{"compound": "gas-phase dissociative ionization e⁻ + In(CH2tBu)Cl2 → InCl2 + CH2tBu⁺ (rearranged) + 2 e⁻", "method": "ωB97M-V//ωB97X-D3(BJ)", "remark": "not checked against measurements", "thermochemical onset at 0 K [eV]": 9.06}
{"compound": "NiAl", "space_group": "Pm-3m", "system": "Rh migration by the vacancy mechanism, on Al's site, paired with a vacancy of Al", "method": "PBEsol on r²SCAN geometries", "remark": "not checked against measurements; a lower, disordered structure isn't counted; an upper bound; activation energies built on it missed their lab check", "migration barrier in all three dimensions [eV]": 2.26, "energy of the highest solute–vacancy exchange transition state above the lowest-energy solute–vacancy pair [eV]": 1.15}
{"compound": "MoO2Cl2* on diamond(100)-2×1 with singly H-terminated dimer atoms", "system": "coverage 0.99 per nm², intact", "method": "HSE06-D3//r²SCAN+rVV10", "remark": "not checked against measurements", "adsorbate binding energy E_b (more negative = stronger binding) [eV]": -0.46}
{"compound": "lone Ru adatom on stepped Rh(111) at the B step (triangular microfacet)", "method": "PBEsol", "remark": "the same calculation in r2SCAN+rVV10 missed its lab check on metal adatoms; functionals disagree on its spin; one such structure, met by chance", "ΔE_ads relative to the free atom, after incorporation into or rearrangement of the surface [eV]": -6.744}
{"compound": "bimolecular step Ti(N(CH3)2)2Cl2(ad) + AlCl2(ad) → Ti(N(CH3)2)2Cl(ad) + AlCl3(ad) on the Al-terminated γ-TiAl(110) slab", "method": "r²SCAN+rVV10//rev-vdW-DF2", "remark": "this method puts whole depositions too far uphill; the slab's lower magnetic state isn't used", "ΔE of reaction with adsorbates at infinite separation [eV]": 0.08}
{"compound": "clean monoclinic ZrO2(-111) surface", "system": "reacted HF (split into F (on Zr) and H (on O)), coverage 0.75 per nm²", "method": "r²SCAN on r²SCAN+rVV10 geometries", "remark": "other products may be lower", "adsorbate-induced vacuum level shift relative to the adsorbate-free surface [eV]": -0.11}
{"compound": "perovskite-phase CaTiO3 with Y occupying 4 of the Ca sites and Al occupying 4 of the Ti sites in 8 formula units", "system": "one quasi-random cell, stress-free, space group P1", "method": "DD-PBE0 on r²SCAN+rVV10 geometries", "remark": "not checked against measurements", "calculated band gap [eV]": 4.63}
{"compound": "α-cristobalite SiO2(101) with 4.9 single silanols per nm²", "system": "reaction O-HfCl3* + tBuOH → O-HfCl2(OtBu)* + HCl (co-reactant's ligand exchange; following O-H* + HfCl4 → O-HfCl3* + HCl; the grafted Hf is bonded to one O and one OH of the surface), 1.63 nm² cell", "method": "rev-vdW-DF2//r²SCAN+rVV10", "remark": "not checked against measurements", "reactant adsorption energy (negative if bound) [eV]": -1.04, "reaction energy ΔE, separated reactants → separated products [eV]": 0.04, "E(separated products, best site found) − E(separated reactants) [eV]": -0.15, "reaction energy from separated reactants to adsorbed products, before desorption [eV]": -0.36, "energy required to desorb the gaseous product [eV]": 0.40}
{"compound": "acid hydrolysis of the Si–Br bond in SiH3-Br by aqueous H3O⁺", "system": "3 further explicit waters, etchant at 1 mol/L, associative path", "method": "PBE0-D3(BJ)/SMD//B3LYP-D4", "remark": "this method missed its lab check; probably too high, as the hydronium must stay beside the bond", "ΔG_RC relative to isolated reactants (T = 25 °C) [kJ/mol]": 31.6, "relative Gibbs energy of the intermediate adduct (25 °C, separated reactants taken as zero) [kJ/mol]": 43.2, "G(TS2) − G(separated reactants) for Si–Br bond breaking with H transfer at 25 °C [kJ/mol]": 50.4, "G(product complex) − G(separated reactants) at 25 °C [kJ/mol]": 33.2}
{"compound": "rutile TiO2", "system": "(100) film at 0% biaxial strain, space group P42/mnm", "method": "HSE06 on r²SCAN+rVV10 geometries", "remark": "not checked against measurements", "calculated band gap [eV]": 3.40}
{"compound": "clean GaN(000-1)-2×2 with Ga adatoms", "system": "reaction In(CH3)3(g) → In(CH3)2* + CH3* (dissociative adsorption; In(CH3)2 goes to the N rest atom and CH3 to the Ga adatom) at an adatom and the nearest rest atom (bare Ga and bare N), 1.05 nm² cell", "method": "r²SCAN+rVV10", "remark": "not checked against measurements", "reactant adsorption energy (negative if bound) [eV]": -2.52, "E(product) − E(separated reactants) [eV]": -3.67}
{"compound": "reactant complex of the gas-phase ligand exchange NiCp2 + Al(CH3)3 → Ni(CH3)Cp + Al(CH3)2Cp", "system": "triplet", "method": "ωB97X-D3(BJ)", "scissile Ni–C bond distance [Å]": 2.19, "MBO(Ni–C) for the bond broken during the reaction": 1.84, "scissile Al–C bond distance [Å]": 1.96, "MBO(Al–C) for the bond broken during the reaction": 1.08, "Ni–C separation for the bond created by the reaction [Å]": 4.17, "Mayer bond order (MBO) of the Ni–C bond created during the reaction": 0.00}
{"compound": "hexagonal GaP (gallium phosphide)", "space_group": "P63mc, no. 186", "system": "T2-type planar fault (I3) lying on (0001)", "method": "PBEsol on r²SCAN geometries", "remark": "not checked against measurements", "fault energy per unit area [mJ/m²]": -49.0}
{"compound": "Al3Nb", "space_group": "I4/mmm", "system": "Ru on Al's site, the 4d Al site, D022 structure", "method": "r2SCAN", "remark": "not checked against measurements", "defect formation energy relative to the lowest-energy Ru site at the Al-rich limit where a native defect becomes spontaneous [eV]": 3.70, "defect formation energy relative to the lowest-energy Ru site at the Nb-rich limit where a native defect becomes spontaneous [eV]": 0.00, "formation energy above that of the most favorable Ru site, for chemical potentials at the middle of their allowed range [eV]": 1.51}
{"compound": "gaseous CoCp(C2H4)⁺", "system": "quartet, cation of: (cyclopentadienyl)(ethylene)cobalt", "method": "ωB97X-D3(BJ)", "net Hirshfeld charge on the Co atom [e]": 0.43, "q_Hirshfeld(Cp) [e]": 0.24, "q_Hirshfeld(C2H4) [e]": 0.33, "unpaired spin population on cobalt from Hirshfeld analysis": 2.53, "Hirshfeld α − β electron population of the cyclopentadienyl ligand": 0.42, "Hirshfeld spin population on the ethylene ligand": 0.05}
{"compound": "orthorhombic (oIII, Pca2_1) HfO2 with 1.56% of its oxygen sites left vacant without charge compensation", "system": "stress-free, Hf32O63 cell, uniform polarization reversal with oxygen crossing the cation planes, through Pbcm", "method": "PBEsol", "remark": "not checked against measurements", "polarization switching barrier [meV per formula unit]": 158.8, "energy of the polarization-reversed state with respect to the starting state, for a fixed dopant arrangement [meV per formula unit]": 0.0, "spontaneous polarization P_s (half the switched charge along c) [μC/cm²]": 67.1}
{"compound": "a-InGaZnO (In:Ga:Zn = 2:3:1)", "system": "Ga atom (bonded to 4 O at 1.83 to 1.85 Å), defect-free, quenched sample 1", "method": "r²SCAN with semicore states", "remark": "such values missed their lab check; a learned potential made the glass", "⁷¹Ga NMR quadrupolar coupling parameter C_Q [MHz]": 14.2}
{"compound": "gas-phase dissociation SiMeBr⁻ → SiBr + CH3⁻", "method": "ωB97M-V//ωB97X-D3(BJ)", "remark": "not checked against measurements", "energy of dissociation at 0 K [eV]": 3.99}
{"compound": "a-InGaZnO4 (cooling rate 270 K/ps)", "system": "H atom (neighbours Ga at 1.58 Å (which has 3 O); nearest O at 2.64 and 2.71 Å) at an O vacancy holding one H (charge -1; as H on metal; the missing O was bonded to 2 In and 2 Ga; nearest metals Ga at 2.1 Å, In at 2.4 Å, Ga at 2.4 Å, In at 2.8 Å and In at 3.2 Å)", "method": "LAK on r²SCAN geometries", "remark": "such values missed their lab check, which had only other elements; a learned potential made the glass; it may ionize in a larger cell; metals trap two of the electrons, and in HSE06 such forms are almost never as stable as charge +1; includes a lasting rearrangement of the glass", "quadrupolar coupling C_Q(²H) [MHz]": 0.072, "asymmetry parameter of the nuclear quadrupole interaction": 0.10}
{"compound": "I-loss channel forming GeCl⁻ in DEA to gaseous GeClI", "method": "r²SCAN-D4//ωB97X-D3(BJ)", "remark": "not checked against measurements", "thermochemical onset at 0 K [eV]": 1.44}
{"compound": "amorphous In-Ga-Zn oxide (In:Ga:Zn = 2:1:2)", "system": "O atom (bonded to 3 In at 2.09 to 2.12 Å), defect-free, quenched sample 2", "method": "HSE06 on r²SCAN geometries", "remark": "such values missed their lab check; a learned potential made the glass", "NQCC C_Q for ¹⁷O [MHz]": 4.67}
{"compound": "bare Ru(0001)", "system": "reaction Hf(NMe2)4 → C8H23HfN4* + H* (by C-H scission; Hf(NMe2)4 = tetrakis(dimethylamido)hafnium) at a full inhibitor layer of benzotriazole (bound by benzotriazole → C6H5N3*; 1.9 per nm²), 1.57 nm² cell, gas at 10 Pa", "method": "transition-state theory on optB88-vdW//r²SCAN+rVV10", "remark": "not checked against measurements; with estimated vibrations", "decadic logarithm of the rate coefficient in s⁻¹ for reaction out of the adsorbed state at 250 °C": 5.8}
{"compound": "cubic Al3Sc (scandium trialuminide)", "space_group": "Pm-3m, no. 221", "system": "Ta substituting for Al at the (111) antiphase boundary, with a shift of 1/2[1-10], relative to its site in the bulk", "method": "RPBE on rescaled r²SCAN geometries (VASP)", "remark": "not checked against measurements", "site energy at 1.1 Å from the fault center with 8 Al and 4 Sc neighbors [eV]": -0.155, "site energy at 1.1 Å from the fault center with 9 Al and 3 Sc neighbors [eV]": -1.210}
{"compound": "a-InGaZnO (In:Ga:Zn = 10:1:1)", "system": "O atom (neighbours Zn at 1.99 Å (which has 4 O), Zn at 2.07 Å (5 O), In at 2.13 Å (4 O), In at 2.16 Å (4 O); 2.43 Å from the defect) at an O vacancy (charge 0; the missing O was bonded to 4 In; nearest metals In at 2.0 Å, In at 2.0 Å, In at 2.5 Å, In at 3.0 Å and Zn at 3.4 Å), 1 eV broadening, energy scale calibrated to ZnO's measured peak", "method": "r²SCAN with a full core hole", "remark": "such values missed their lab check; a learned potential made the glass; it may ionize in a larger cell", "rising-edge energy at 0.25 Mb in the O K-edge absorption spectrum [eV]": 531.38, "centroid energy of the O K-edge absorption spectrum between 528 and 548 eV [eV]": 538.21, "O K-edge NEXAFS peak position (1st of 3) [eV]": 534.3, "O K-edge absorption peak energy (2nd of 3 peaks) [eV]": 536.0, "O K-edge absorption peak energy (3rd of 3 peaks) [eV]": 542.9}
{"compound": "adsorbate-free Si(100) with buckled Si-Si dimers in a p(2×2) arrangement", "system": "O atom (in C2H5O; bonded to C, and to Si of the surface) of reacted Si(OEt)4 (split into C6H15O3Si (on Si) and C2H5O (on Si)), coverage 0.85 per nm²", "method": "r²SCAN+rVV10", "remark": "other products may be lower", "d_O-C [Å]": 1.42, "adsorbate–surface O–Si bond length [Å]": 1.67, "height h above the top non-H atom of the adsorbate-free slab [Å]": 1.2}
{"compound": "bare Cu(111)", "system": "reaction Hf(NMe2)4 → C8H23HfN4* + H* (by C-H scission; Hf(NMe2)4 = tetrakis(dimethylamido)hafnium) at a full inhibitor layer of butanethiol (bound by BuSH → C4H9S* + ½ H2; 6.1 per nm²), less one molecule per cell,, 1.48 nm² cell, gas at 10 Pa", "method": "transition-state theory on r²SCAN+rVV10", "remark": "not checked against measurements; a higher saddle may lie on the way; a product has no bond to the surface, and might desorb; with estimated vibrations", "base-10 logarithm of the reverse rate coefficient in s⁻¹ at 250 °C": -4.8}
{"compound": "Σ13 (320)[001] symmetric tilt grain boundary in rock-salt ZrN", "method": "r2SCAN", "remark": "not checked against measurements", "excess energy of the grain boundary per unit area [J/m²]": 2.019, "excess volume per area, ΔV/A [Å]": 0.41}
{"compound": "greenockite (cadmium sulfide)", "system": "substitutional fluorine on the sulfur site", "method": "r²SCAN+rVV10 with HSE06 band edges", "remark": "this method missed its lab check", "(-1/+1) level relative to the valence band maximum [eV]": 2.03, "(-1/+1) level's depth below the conduction band minimum [eV]": 0.20}
{"compound": "a-InGaZnO (In:Ga:Zn = 3:2:1)", "system": "O atom (bonded to 2 In and 2 Ga; 3.96 Å from the defect) at an O vacancy (charge 0; the missing O was bonded to 3 In and 1 Ga; nearest metals Ga at 1.4 Å, In at 1.8 Å, In at 2.3 Å, In at 2.9 Å and Ga at 3.7 Å)", "method": "HSE06 on r²SCAN geometries", "remark": "such values missed their lab check; a learned potential made the glass; the structure isn't a minimum in HSE06", "NQCC C_Q for ¹⁷O [MHz]": 3.11}
{"compound": "clean (111) surface of aluminum", "system": "surface Al atom (bonded to 9 Al, and to Si of the adsorbate; 0.2 Å above the adsorbate-free surface's top heavy atom) beside intact adsorbed SiH2Cl2, coverage 0.91 per nm²", "method": "r²SCAN on r²SCAN+rVV10 geometries", "remark": "partly dissociated, with a bond stretched by over 18%; at best metastable, as a reacted form is lower", "Bader charge on Al in the ground state [e]": 0.54, "QTAIM charge of Al in the presence of the core hole, including the hole's charge [e]": -1.01}
{"compound": "Cu2O(100) surface bearing 5.6 bridging OH groups per nm², representing the native oxide of copper", "system": "reaction O-H* + WCl5 → O-WCl4* + HCl, 1.43 nm² cell", "method": "r²SCAN+rVV10", "remark": "this method missed its lab check on barriers; a lower, reacted state exists; an electron probably moves on adsorption; includes a rearrangement of the surface", "reaction barrier from the adsorbed state [eV]": 0.68}
{"compound": "Si dangling-bond defect of the N_2O≡Si type near the interface of Si2N2O on Si(001)", "system": "3.5 Å into the amorphous Si2N2O from interface 1, total charge 0, reaction: Si-H + H′2 → Si-H′ + HH′", "method": "r2SCAN", "remark": "one path at one site in one model; only H's modes are counted; not checked against measurements", "ZPE correction to the forward barrier (H) [eV]": -0.052, "zero-point energy contribution to the forward reaction barrier for deuterium [eV]": -0.037, "zero-point energy correction to the reverse barrier for hydrogen [eV]": 0.004, "ΔZPE‡_rev (D) [eV]": 0.003, "ZPE correction to the reaction energy (H) [eV]": -0.056, "ZPE(final state) − ZPE(initial state), D isotope [eV]": -0.040}